Computed values

LaH2Cl, neutral v_La in a sheet, 72-atom cell, from the pure elements
functional: r2SCAN+D3(BJ)
remark: doubtful: the cell's symmetry or starting geometry may have kept it from a lower structure
defect formation energy: 9.77 eV

Ti2Mo2S5Te3 in P3m1, neutral v_S (site 3 of 5), 36-atom cell, from the pure elements
functional: r2SCAN+SOC
remark: doubtful: it includes the strain energy of another functional's geometry
defect formation energy: 1.03 eV

Ru2NiCuAl2 in P4mm, neutral Ni_Cu, 24-atom cell, from the pure elements
functional: r2SCAN meta-GGA
defect formation energy: -0.11 eV

BaGaSbF in P4/nmm, neutral N_i, 32-atom cell, from the pure elements
functional: GAM
remark: doubtful: it includes the strain energy of another functional's geometry
defect formation energy: 1.22 eV

CaLaAuSn in F-43m, neutral Au-on-La antisite, 32-atom cell, from the pure elements
functional: r2SCAN+SOC
remark: doubtful
defect formation energy: 2.19 eV

TaWSi in Pnma, neutral Ta-on-Si antisite, 24-atom cell, from the pure elements
functional: DFT (PBEsol)
defect formation energy: 3.60 eV

Zn8S3Te5 in Pm, neutral v_S (site 3 of 3), 32-atom cell, from the pure elements
functional: DFT (PBEsol)
defect formation energy: 3.54 eV

YTiNO2 in I212121, neutral v_Ti, 40-atom cell, from the pure elements
functional: SevenNet-l3i5+D3(BJ) (machine-learned potential)
defect formation energy: 7.24 eV

CsCl-type LaIn in Pm-3m, neutral v_La, 32-atom cell, In-rich
functional: SevenNet-0 (machine-learned potential)
defect formation energy: 0.30 eV

Fe3Ni in R-3m, neutral v_Fe, 32-atom cell, Ni-rich
functional: MACE-MPA-0 (machine-learned potential)
defect formation energy: 1.78 eV

Pb3SnSe3Te in Amm2, neutral v_Te, 32-atom cell, from the pure elements
functional: DFT (PBEsol)
defect formation energy: 2.03 eV

Ti3Cr3CN5 in P3m1, neutral v_Cr (site 1 of 3), 48-atom cell, from the pure elements
functional: r2SCAN+rVV10
remark: not the ground state
defect formation energy: 3.64 eV

SrZn3Ga9 in P-1, neutral Sr interstitial, 26-atom cell, from the pure elements
functional: DFT (PBEsol)
remark: doubtful: a label or description may not fit the structure that was computed
defect formation energy: -0.04 eV

rocksalt lead polonide, neutral Pb_Po, 32-atom cell, Po-rich
functional: DFT (PBEsol)
defect formation energy: 2.16 eV

Pb4S3Se in Cmmm, neutral Se_S (site 2 of 2), 32-atom cell, from the pure elements
functional: revTPSS
remark: doubtful: it includes the strain energy of another functional's geometry
defect formation energy: -0.06 eV

Ba2CaAu in R3m, neutral O interstitial, 28-atom cell, from the pure elements
functional: DFT (PBEsol)
defect formation energy: -5.46 eV

Pb3SnSSe3 in Amm2, neutral S_Sn, 32-atom cell, from the pure elements
functional: vdW-DF-C09
remark: doubtful: it includes the strain energy of another functional's geometry
defect formation energy: 2.43 eV

NiTl2OsO6 in Fm-3m, neutral v_O, 40-atom cell, from the pure elements
functional: r2SCAN meta-GGA
remark: not the ground state
defect formation energy: 2.52 eV

MgY2ScC in P4/mmm, neutral Mg_Sc, 40-atom cell, from the pure elements
functional: DFT (PBEsol)
defect formation energy: 0.80 eV

InGa3S4 in R3m, neutral v_In, 32-atom cell, from the pure elements
functional: PET-OMat-S+D3(BJ) (machine-learned potential)
defect formation energy: 3.22 eV

Sc4Rh2CoPd in R-3m, neutral B_i, 32-atom cell, from the pure elements
functional: r2SCAN+rVV10
defect formation energy: 1.07 eV

Ti5Ru6Al in Immm, neutral H_i, 24-atom cell, from the pure elements
functional: PET-MAD-S 1.6 (machine-learned potential)
defect formation energy: 0.24 eV

YSO in Cmce, neutral Cu interstitial, 36-atom cell, from the pure elements
functional: r2SCAN+D3(BJ)-ATM
defect formation energy: 3.45 eV

Sc2Rh5CuB2 in P4/mbm, neutral Cu_Rh (4-fold site), 40-atom cell, from the pure elements
functional: r2SCAN+SOC
defect formation energy: 1.19 eV

Sn2GeSi9 in P3m1, neutral v_Si (site 3 of 9), 48-atom cell, from the pure elements
functional: HSE06 hybrid DFT
remark: doubtful: it includes the strain energy of another functional's geometry
defect formation energy: 2.49 eV

YSc3Al2N6 in P-3m1, neutral v_N (next to 3 Al and 3 Y), 48-atom cell, from the pure elements
functional: r2SCAN meta-GGA
defect formation energy: 3.77 eV

La2Ni4P3 in I-4m2, neutral La interstitial, 36-atom cell, from the pure elements
functional: HSE06 hybrid DFT
remark: doubtful: it includes the strain energy of another functional's geometry
defect formation energy: 2.21 eV

TiFe6Sn6 in P6/mmm, neutral v_Sn (site 1 of 3), 39-atom cell, from the pure elements
functional: DFT (PBEsol)
remark: not the ground state
defect formation energy: 2.33 eV

Ca2Rh3As in R-3m, neutral H_i, 24-atom cell, from the pure elements
functional: rev-vdW-DF2
remark: doubtful: it includes the strain energy of another functional's geometry
defect formation energy: -0.12 eV

Y2Pt6P in C2/m, neutral P interstitial, 36-atom cell, from the pure elements
functional: r2SCAN meta-GGA
defect formation energy: 1.40 eV

TiAlN in I-4m2, neutral v_Ti, 30-atom cell, from the pure elements
functional: PET-OMat-S (machine-learned potential)
defect formation energy: 2.01 eV

NiAgCu4Al2 in R3m, neutral Al_Ag, 32-atom cell, from the pure elements
functional: r2SCAN+rVV10
defect formation energy: -0.66 eV